adsorption of NH2 on fluorinated wurtzite ZnO(0001) carrying 5.6 bridging F per square nanometre (undissociated, 0.92 molecules/nm²) was studied in RPBE-D3//r²SCAN+rVV10 (remark: not checked against measurements; the gap nearly closes, so it's sensitive to the cell and method; the slab has an unscreened polarization field), where its adsorption energy, negative when adsorption is favourable equals -1.26 eV.